We ran GW (G₀W₀@r2SCAN) on ullmannite-type IrSbSe (P213) and found that its calculated smallest direct gap is 1.865 eV.
When tetragonal InHCl (I4/mmm) (under 6 GPa pressure) is calculated with HSE, the calculated smallest direct gap is 3.090 eV.
We ran HSE on CsCl2 (C2/m) and found that its calculated smallest direct gap is 4.097 eV.
When trigonal beryllium selenide (BeSe) (P-3m1) is calculated with rev-vdW-DF2, the calculated smallest direct gap is 4.110 eV. Experiment gives BeSe (zincblende, F-43m) a smallest direct gap of 5.5 eV (direct gap at zone centre).
We ran HSE on β-silicon nitride (ε_[11-20] = -1.5%, uniaxial) and found that its calculated smallest direct gap is 5.987 eV. Measurements on unstrained Si3N4 (c (cubic), Fd-3m) find a band gap of 4.8 eV.
We ran HSE on CuScCl4 (I-4) and found that its calculated smallest direct gap is 4.075 eV.
We ran HSE on orthorhombic Ga5Sb3Te3 (Pmm2) and found that its calculated smallest direct gap is 0.775 eV.
When beta-Ga2O3 (C2/m) (-1.5% biaxial strain in the (001) plane) is calculated with HSE, the calculated smallest direct gap is 4.335 eV. Experiment gives unstrained Ga2O3 (β, C2/m) a smallest direct gap of 4.9 eV (ARPES).
We ran DSH on orthorhombic ScGa2N3 (Imm2) (at the lattice parameters of ScIn2N3) and found that its calculated smallest direct gap is 2.651 eV.
When trigonal AlBNP (P3m1) is calculated with HSE, the calculated smallest direct gap is 2.267 eV.
When orthorhombic GeSi7 (Pmm2) is calculated with GW (G₀W₀@HSE06), the calculated smallest direct gap is 1.442 eV.
We ran HSE on triclinic CsHgBiBr3Cl3 (P1) and found that its calculated smallest direct gap is 3.996 eV.